First-principles data

SnSi5C6 [P-4m2, No. 115]; r²SCAN; bulk modulus: 209 GPa
CoGaF6 [R-3, No. 148]; PET-OMat-S (machine-learned potential); bulk modulus: 33 GPa
AgIn6Sn [P4/mmm]; MACE-MPA-0 (machine-learned potential); bulk modulus: 39 GPa
PtCoMnNb [Pmmm, No. 47]; GGA-PBEsol; bulk modulus: 233 GPa